First-principles data

1. Ti2Ir3Al2 (#166): r²SCAN g(EF) 0.40 per eV per atom
2. Gd3Au7Sn3 (#176): r²SCAN g(EF) 0.41 per eV per atom
3. SrAu2P (#119): r²SCAN g(EF) 0.52 per eV per atom
4. Ba6Se3SCl2 (#12): r2SCAN+rVV10 g(EF) 0.33 per eV per atom